Calculations on VN (P6$_3$mc, No. 186) with WC (remark: doubtful) yield a DOS near E$_F$ (about ±0.2 eV) of 0.471 states/eV per atom and a mean Fermi velocity ⟨v$_F$⟩ of 2.309 10⁵ m/s.
With r2SCAN meta-GGA, we obtain for Cd2Zn2S3Se (P3m1) an elastic constant C$_{33}$ of 125.7 GPa, an elastic constant C$_{44}$ of 19.11 GPa, a Poisson's ratio from the Hill-averaged bulk and shear moduli of 0.341, a longitudinal wave speed c$_L$ in a polycrystal of 4.431 km/s, an aggregate shear-wave velocity V$_S$ of 2.179 km/s and an elastic Debye temperature θ$_D$ of 256.0 K.